Computed values

Pt2Sn3 (11-20) in R-3c, No. 167, d_slab = 10.2 Å / LDA (remark: doubtful: it includes the strain energy of another functional's geometry) / surface energy: 1.2 J/m2